First-principles data

- NiAs-type titanium monosulfide: r²SCAN+rVV10 formation energy from the elements -1.6 eV atom⁻¹ [lab value: formation enthalpy = -65 kcal/mol (298 K)]